cubic rhodium aluminide (Pm-3m), substitutional Si on the Rh site
functional: optB86b-vdW on r²SCAN geometries
remark: not checked against measurements
solution energy (against bulk Si and bulk Rh): 3.49 eV

TiB2 (P6/mmm), Ta on Ti's site, rich limits set by the pure elements or spontaneous vacancies, ignoring other compounds
functional: RPBE on r²SCAN geometries
remark: not checked against measurements; may not be converged with the cell's size
solution energy (Ti-rich, Ta from bulk Ta): 0.71 eV
solution energy (B-rich, Ta from bulk Ta): -2.39 eV

WN (Pm-3m), Pt on N's site, rich limits set by the pure elements or spontaneous vacancies, ignoring other compounds
functional: r2SCAN
remark: not checked against measurements
solution energy (W-rich, Pt from bulk Pt): 3.27 eV
solution energy (N-rich, Pt from bulk Pt): 4.23 eV

amorphous SiOₓ with x = 1.75 (modelled as Si40O70), one HF molecule, at one cell's lowest site, centred 2.53 Å from the nearest atom of the undisturbed glass, closest contact H to O 1.64 Å
functional: r²SCAN+rVV10
remark: not checked against measurements; the glass is a bond-switching model
solution energy (from the free gas, negative if bound): -0.58 eV
zero-point correction to the solution energy: 0.08 eV

Ti2AlC (P63/mmc), interstitial Au
functional: r2SCAN
remark: not checked against measurements
solution energy (against bulk Au): 0.11 eV

V2AlC (P63/mmc), O trapped at a vacancy of C, O next to 6 V, including the vacancy's formation, O taken from H2O with release of H2, removed C referred to the pure element
functional: PBEsol on rescaled r²SCAN geometries
remark: not checked against measurements
solution energy (without zero-point energy): 0.61 eV
solution energy (with zero-point energy from r2SCAN): 0.40 eV

cubic purple gold (Fm-3m), one B atom captured by the Al monovacancy, B next to 7 Al and 1 Au, one Au atom moved from its own site to a site of Al, including the vacancy's formation, B taken from α-rhombohedral B, removed Al referred to the pure element
functional: RPBE on rescaled r²SCAN geometries
remark: not checked against measurements
solution energy (without zero-point energy): 2.20 eV

cubic scandium trialuminide (Pm-3m), substitutional Bi on the Al site, rich limits set by the pure elements or spontaneous vacancies, ignoring other compounds
functional: r2SCAN
remark: not checked against measurements
solution energy (Al-rich, Bi from bulk Bi): 1.78 eV
solution energy (Sc-rich, Bi from bulk Bi): 1.12 eV

cubic intermetallic Mo3Al (Pm-3n), substitutional Cd on the Mo site, rich limits set by the pure elements or spontaneous vacancies, ignoring other compounds
functional: optB86b-vdW on r²SCAN geometries
remark: not checked against measurements
solution energy (Mo-rich, Cd from bulk Cd): 2.57 eV
solution energy (Al-rich, Cd from bulk Cd): 2.27 eV

HfN (Fm-3m), Ir on Hf's site
functional: optB86b-vdW on r²SCAN geometries
remark: not checked against measurements
solution energy (against bulk Ir and bulk Hf): 5.12 eV

cubic niobium monocarbide (Fm-3m), Pt in an interstitial position
functional: RPBE on r²SCAN geometries
remark: not checked against measurements; the ideal crystal is unstable in this method; it pushes an atom of C off its site
solution energy (against bulk Pt): 7.02 eV

cubic niobium metal (Im-3m), Zn in an interstitial position
functional: optB86b-vdW on r²SCAN geometries
remark: not checked against measurements
solution energy (against bulk Zn): 3.11 eV

cubic intermetallic IrAl (Pm-3m), substitutional Au on the Ir site
functional: optB86b-vdW on r²SCAN geometries
remark: not checked against measurements
solution energy (against bulk Au and bulk Ir): 2.06 eV

hexagonal pentatitanium trisilicide (P6_3/mcm), one N atom captured by the Ti monovacancy, the lowest of the inequivalent Ti sites, N next to 5 Ti, including the vacancy's formation, N taken from NH3 with release of H2, removed Ti referred to the pure element
functional: r2SCAN
remark: not checked against measurements; a site further from the vacancy may bind it more
solution energy (without zero-point energy): 1.08 eV
solution energy (with zero-point energy): 0.65 eV

hexagonal niobium diboride (P6/mmm), substitutional Pt on the Nb site
functional: optB86b-vdW on r²SCAN geometries
remark: not checked against measurements
solution energy (against bulk Pt and bulk Nb): 3.75 eV

cubic intermetallic ScAl (Pm-3m), substitutional Fe on the Sc site, rich limits set by the pure elements or spontaneous vacancies, ignoring other compounds
functional: PBEsol on r²SCAN geometries
remark: not checked against measurements; may not be converged with the cell's size
solution energy (Sc-rich, Fe from bulk Fe): 1.37 eV
solution energy (Al-rich, Fe from bulk Fe): 0.44 eV

additional nickel atom in the amorphous Al2SiO5 matrix, charge 0, mean over cells' lowest sites
functional: r2SCAN
remark: not checked against measurements; a learned potential made the glass
solution energy (against bulk Ni): 2.36 eV
solution energy (against a free Ni atom): -2.23 eV

additional phosphorus atom in the amorphous Ti38B25N37 matrix, relaxed from the largest voids, mean over sites
functional: RPBE on r²SCAN geometries
remark: not checked against measurements; a learned potential made the glass
solution energy (against bulk P): 0.71 eV

additional nickel atom in the amorphous GeSe matrix, charge +3, Fermi level at mid-gap, mean over cells' lowest sites
functional: r2SCAN
remark: not checked against measurements; a learned potential made the glass; charge or spin leaves the guest in some cells
solution energy (against bulk Ni): 0.83 eV
solution energy (against a free Ni atom): -3.76 eV

trigonal divanadium nitride (P-31m), substitutional Ti on the vanadium site
functional: optB86b-vdW on r²SCAN geometries
remark: not checked against measurements
solution energy (against bulk Ti and bulk V): -0.56 eV

cubic trimolybdenum silicide (Pm-3n), Be in an interstitial position
functional: RPBE on r²SCAN geometries
remark: not checked against measurements
solution energy (against bulk Be): 4.27 eV

trigonal tantalum hemicarbide (P-3m1), one Cl atom captured by the Ta monovacancy, Cl next to 3 Ta and 3 C, including the vacancy's formation, Cl taken from Cl2 gas, removed Ta referred to the pure element
functional: PBEsol on rescaled r²SCAN geometries
remark: not checked against measurements
solution energy (without zero-point energy): 3.78 eV
solution energy (with zero-point energy from r2SCAN): 3.82 eV

cubic tungsten (Pm-3n), Cr in an interstitial position
functional: optB86b-vdW on r²SCAN geometries
remark: not checked against measurements
solution energy (against bulk Cr): 5.45 eV

hexagonal tantalum aluminum carbide (Ta2AlC) (P6_3/mmc), Cl in an interstitial position, most stable site, Cl next to 2 Ta and 3 Al, Cl taken from HCl with release of H2
functional: PBEsol on rescaled r²SCAN geometries
remark: not checked against measurements
solution energy (without zero-point energy): 2.87 eV
solution energy (with zero-point energy from r2SCAN): 2.87 eV